Simulation summary

At the mBEEF level, NiTe (space group R3m) shows a density of states within about 0.2 eV of the Fermi level of 0.633 states/eV per atom and a mean Fermi velocity of 5.152 10⁵ m/s.
At the HSE06 level, a (10-10)-oriented surface of BaY3Ru (space group P6_3/mmc) (13.4 Å film) shows a computed band gap of 0.00 eV.
At the LDA level, a Ge substitutional on Sb in a sheet of Bi2Sb2Ga2Te9 (1 in 4) (remark: doubtful: it includes the strain energy of another functional's geometry) shows a substitution energy of 0.75 eV.
At the HSE06 level, a (11-20)-oriented surface of Ca4N2BrI (space group R-3m) (9.3 Å film) shows a computed band gap of 1.91 eV.